Computed values

- InGaZnO4 in a low-density amorphous state at 4.75 g/cm³, In atom (neighbours O at 2.06, 2.09, 2.18, 2.20 and 2.23 Å; nearest metal Zn at 2.95 Å; 6.76 Å from the defect) at an O vacancy with one H 3.1 Å away (charge 0; as H on metal; the missing O was bonded to 1 In, 1 Ga and 1 Zn; the metals nearest to the vacant site are In at 1.7 Å, Zn at 2.2 Å, Zn at 3.2 Å, In at 3.4 Å and Ga at 3.4 Å): DFT (r2SCAN) (remark: not checked against measurements; a learned potential made the glass; this method's Ga and In couplings were 30 to 70% too small in two measured radicals; the isotropic part lacks core polarization; this form is never the stable one in HSE06) isotropic hyperfine constant A_iso of ¹¹⁵In 33.8 MHz, smallest-magnitude principal value of the ¹¹⁵In hyperfine tensor 33.6 MHz, intermediate-magnitude principal value of the ¹¹⁵In hyperfine tensor 33.6 MHz, ¹¹⁵In hyperfine interaction along the principal axis of strongest coupling 34.0 MHz